DFT results

* bare Ru(0001), TiI4 adsorbed on a full inhibitor layer of aniline (bound by aniline → C6H6N* + ½ H2; 1.9 per nm²), 1.57 nm² cell, gas at 10 Pa: transition-state theory on rev-vdW-DF2//r²SCAN+rVV10 (remark: not checked against measurements; with estimated vibrations) common logarithm of the fraction of sites occupied by the intact molecule at equilibrium at 400 °C, disregarding reactions 0.0
* O-covered TiN(111) (1 ML O in the sites the next N layer would occupy), 1/3 of the O carrying H, bis(ethylcyclopentadienyl)ruthenium adsorbed on a full inhibitor layer of 3-hexyne (bound by hexyne + H* → C6H11*; 3.1 per nm²), less one molecule per cell,, 1.62 nm² supercell: rev-vdW-DF2//r²SCAN+rVV10 (remark: not checked against measurements) energy of molecular adsorption, with negative values meaning bound -0.50 eV
* non-crystalline HfO2 with 6.7 surface OH groups per square nanometer, trichloro(cyclopentadienyl)hafnium adsorbed on a full inhibitor layer of aniline (bound by aniline + OH* → C6H6N* + H2O; 4.2 per nm²), less one molecule per cell,, 1.19 nm² supercell: transition-state theory on r²SCAN+rVV10 (remark: not checked against measurements; one patch of a glass that a learned potential made; with estimated vibrations) Ea(molecular desorption, 250 °C) in the Arrhenius rate law 0.67 eV, log10(ν_des / s⁻¹) for desorption of the intact molecule at 250 °C 17.8, log10 of the rate constant for non-dissociative desorption in s⁻¹ at 150 °C 9.7, log10 of the rate constant for non-dissociative desorption in s⁻¹ at 250 °C 11.3, log10 of the rate constant for non-dissociative desorption in s⁻¹ at 350 °C 12.3
* Mo native oxide, modeled as a-MoO3 with 4.1 OH/nm², reaction O-H* + HfCl4 → O-HfCl3* + HCl at a full inhibitor layer of bis(dimethylamino)dimethylsilane (bound by SiMe2(NMe2)2 + H* → SiC4H12N* + C2H7N; 2.0 per nm²), less one molecule per cell,, supercell area 1.46 nm², p_gas = 10 Pa: transition-state theory on HSE06-D3(BJ)//r²SCAN+rVV10 (remark: not checked against measurements; an unconfirmed saddle; one patch of a glass that a learned potential made; with estimated vibrations) Arrhenius activation energy referenced to the adsorbed state at 250 °C 0.61 eV, common logarithm of the forward reaction rate coefficient (per second, from the adsorbed state) at 250 °C 7.2, log10(k_rev/s⁻¹) at 250 °C 11.3, decadic logarithm of the reaction probability per incident molecule at 250 °C -0.1
* clean tungsten (110) surface, bis(ethylcyclopentadienyl)ruthenium adsorbed on a full inhibitor layer of butanethiol (bound by BuSH → C4H9S* + ½ H2; 6.1 per nm²), less one molecule per cell,, 1.48 nm² supercell: transition-state theory on optB88-vdW//r²SCAN+rVV10 (remark: not checked against measurements; the reference layer relaxed to a lower form; with estimated vibrations) log10 of the rate constant for non-dissociative desorption in s⁻¹ at 150 °C 10.1, log10 of the rate constant for non-dissociative desorption in s⁻¹ at 250 °C 11.7, log10 of the rate constant for non-dissociative desorption in s⁻¹ at 350 °C 12.7
* amorphous SiO2 with 4.1 OH per nm², reaction O-[C3H9Si]* + Cu(dmap)2 → O-Cu(dmap)* + [C3H9Si]dmap (Cu(dmap)2 = bis(1-dimethylamino-2-propoxo)copper) at a full inhibitor layer of (dimethylamino)trimethylsilane (bound by SiMe3(NMe2) + H* → SiC3H9* + C2H7N; 2.8 per nm²), less one molecule per cell,, 1.45 nm² cell: r²SCAN+rVV10 (remark: not checked against measurements; one patch of a glass that a learned potential made; the slab has a lower form) E(adsorbed products) − E(separated reactants) 0.21 eV, E(separated products) − E(separated reactants) 0.75 eV
* amorphous Si3N4 film surface with NH2 and NH site densities of 4.3 and 4.3 nm⁻², respectively, reaction N-[C6H12BO2]* + Ru(EtCp)2 → N-Ru(EtCp)* + [C6H12BO2]EtCp (Ru(EtCp)2 = bis(ethylcyclopentadienyl)ruthenium) at a full inhibitor layer of pinacolborane (bound by HBpin + H* → BC6H12O2* + H2; 1.7 per nm²), less one molecule per cell,, supercell area 1.16 nm², p_gas = 10 Pa: transition-state theory on r²SCAN+rVV10 (remark: not checked against measurements; from a constrained structure, not a true saddle; its edge-sharing tetrahedra may be unusually reactive; one patch of a glass that a learned potential made; the final products' energy is unknown; the slab has a lower form; with estimated vibrations) log10 of the site-normalized net reaction rate in s⁻¹ at 150 °C, with competing channels neglected -61.9, log10 of the site-normalized net reaction rate in s⁻¹ at 250 °C, with competing channels neglected -50.3, log10 of the site-normalized net reaction rate in s⁻¹ at 350 °C, with competing channels neglected -42.5
* model Ru native oxide: disordered RuO2 overlayer on Ru(0001), 3.8 OH per nm², reaction O-H* + Ru(EtCp)2 → O-Ru(EtCp)* + EtCpH (Ru(EtCp)2 = bis(ethylcyclopentadienyl)ruthenium) at a full inhibitor layer of bis(dimethylamino)dimethylsilane (bound by SiMe2(NMe2)2 + H* → SiC4H12N* + C2H7N; 1.9 per nm²), 1.57 nm² supercell: rev-vdW-DF2//r²SCAN+rVV10 (remark: not checked against measurements; a spectator ligand has slipped on or left its metal; its electronic state is in doubt; one patch of a glass that a learned potential made) saddle-point energy relative to the isolated reactants 2.04 eV, energy barrier with respect to the adsorbed state 2.72 eV, transition-state destabilization by the inhibitor (positive if raised), inhibited minus uninhibited surface at their respective best sites 1.59 eV, E(adsorbed products) − E(separated reactants) 2.17 eV
* native cobalt oxide, modelled as wurtzite CoO(0001) with 5.7 bridging OH/nm², Hf(NO3)4 adsorbed, supercell area 1.40 nm², p_gas = 10 Pa: transition-state theory on HSE06-D3(BJ)//r²SCAN+rVV10 (remark: not checked against measurements; includes a rearrangement of the surface; the adsorbed molecule has a nearly broken bond) common logarithm of the fraction of sites occupied by the intact molecule at equilibrium at 250 °C, disregarding reactions 0.0
* bare Cu(100), reaction Ru(tmm)(CO)3 → Ru(tmm)(CO)2* + CO* (Ru(tmm)(CO)3 = tricarbonyl(trimethylenemethane)ruthenium) at a full inhibitor layer of butanethiol (bound by BuSH → C4H9S* + ½ H2; 5.9 per nm²), 1.01 nm² cell: rev-vdW-DF2//r²SCAN+rVV10 (remark: not checked against measurements; a higher saddle may lie on the way; a surface atom is drawn up, over an unknown barrier; an unconfirmed saddle) saddle-point energy relative to the isolated reactants 2.65 eV, energy barrier with respect to the adsorbed state 2.95 eV, transition-state destabilization by the inhibitor (positive if raised), inhibited minus uninhibited surface at their respective best sites 3.15 eV
* amorphous Al2O3 slab terminated by 7.2 F per nm², tetrakis(ethylmethylamido)hafnium adsorbed, supercell area 2.22 nm², p_gas = 10 Pa: transition-state theory on optB88-vdW//r²SCAN+rVV10 (remark: not checked against measurements; includes a rearrangement of the surface; one patch of a glass that a learned potential made; the slab has a lower form) common logarithm of the fraction of sites occupied by the intact molecule at equilibrium at 250 °C, disregarding reactions 0.0
* Si(100)-(2×1), with one NH2 and one H on each dimer, and every NH2 on the same side of the row, bis(ethylcyclopentadienyl)ruthenium adsorbed on a full inhibitor layer of butanethiol (bound by BuSH + NH2* → C4H9S* + NH3; 3.4 per nm²), less one molecule per cell,, 1.18 nm² cell: transition-state theory on optB88-vdW//r²SCAN+rVV10 (remark: not checked against measurements; crowded by its periodic images; with estimated vibrations) Ea(molecular desorption, 250 °C) in the Arrhenius rate law 1.34 eV, log10 of the rate constant for non-dissociative desorption in s⁻¹ at 150 °C 2.3, log10 of the rate constant for non-dissociative desorption in s⁻¹ at 250 °C 5.4, log10 of the rate constant for non-dissociative desorption in s⁻¹ at 350 °C 7.4
* clean molybdenum (110) surface, reaction Si(OH)(OtBu)3 → Si(OH)(OtBu)2* + OtBu* (Si(OH)(OtBu)3 = tris(tert-butoxy)(hydroxy)silane) at a full inhibitor layer of butanethiol (bound by BuSH → C4H9S* + ½ H2; 5.9 per nm²), less one molecule per cell,, supercell area 1.54 nm², p_gas = 10 Pa: transition-state theory on optB88-vdW//r²SCAN+rVV10 (remark: not checked against measurements; a structure isn't fully relaxed; a surface atom is drawn up, over an unknown barrier; from a constrained structure, not a true saddle; the final products' energy is unknown; the inhibitors move aside, over an unknown barrier; with estimated vibrations) log10 of the site-normalized net reaction rate in s⁻¹ at 150 °C, with competing channels neglected -90.3, log10 of the site-normalized net reaction rate in s⁻¹ at 250 °C, with competing channels neglected -73.8, log10 of the site-normalized net reaction rate in s⁻¹ at 350 °C, with competing channels neglected -62.6